## Pt4Pd4Bi (space group I4/mmm), (100) surface, 16.9 Å film
r2SCAN+SOC results
work function: 4.8 eV

## CdZn4Te5(100) surface (space group I-4, No. 82), 9.7 Å film
PET-OMat-S (machine-learned potential) results
surface energy: 0.4 J/m²

## Sc3NiGa3Ge2 (space group P31m, No. 157), silicon replacing germanium, 1 in 6
hybrid DFT (HSE06) results
density of states within about 0.4 eV of the Fermi level: 0.379 states/eV per atom

## AgInBi(100) surface (space group Immm, No. 71), 6.2 Å film
HSE03 results
remark: doubtful: it includes the strain energy of another functional's geometry
surface energy: 0.5 J/m²

## PuRu2Si2 (space group I4/mmm, No. 139)
hybrid DFT (HSE06) results
density of states within about 0.4 eV of the Fermi level: 0.384 states/eV per atom
spin polarisation near the Fermi level: -1.88 %
largest spin moment on one atom: 4.852 μB

## La8P3NTe4 (space group R-3m, No. 166), neutral lanthanum vacancy (next to 3 P and 3 Te), 32-atom cell
HSE12s results
density of states within about 0.4 eV of the Fermi level: 0.295 states/eV per atom

## InGa2Al3Sb2P4 (space group P1, No. 1)
DFT (PBEsol) results
remark: doubtful
mean electron effective mass: 0.27 electron masses

## Pt2AgS4 (space group I41/amd, No. 141), bromine replacing sulfur, 1 in 16
v2-sregTM results
density of states within about 0.4 eV of the Fermi level: 0.412 states/eV per atom

## Pt7Cu2 (space group P-31m), neutral Pt vacancy (next to 6 Cu and 6 Pt), 27-atom cell, Pt-rich
hybrid DFT (HSE06) results
remark: doubtful: it includes the strain energy of another functional's geometry
formation energy: 1.4 eV

## monoclinic WO3 (space group P21/c, No. 14), titanium replacing tungsten (site 2 of 2), 1 in 8
DD-PBE0 results
calculated gap between filled and empty levels: 1.988 eV
net spin moment of the cell: 2 μB
largest spin moment on one atom: 0.682 μB

## MnFePtNi5 (space group Pmmm, No. 47), molybdenum replacing manganese, 1 in 4
DFT (r2SCAN) results
substitution energy: 1.3 eV

## Hg7ZnTe8 (space group Pm, No. 6), phosphorus replacing tellurium (site 4 of 8), 1 in 16
hybrid DFT (HSE06) results
remark: doubtful: it includes the strain energy of another functional's geometry
substitution energy: 1.4 eV

## Co5Al6 (space group C2/m, No. 12)
HISS results
density of states within about 0.4 eV of the Fermi level: 0.227 states/eV per atom

## Ca8SnPbO10 (space group P4, No. 75)
DFT (PBEsol) results
remark: doubtful
hole mass (harmonic mean over directions): 0.783 m_e

## Hf5Ni (space group P2/m, No. 10)
DFT (r2SCAN) results
volume: 20 Å³ per atom

## CaGa2Al2 (space group P4/nmm), (100) surface, 4.3 Å film
r2SCAN+rVV10 results
calculated band gap: 0.0 eV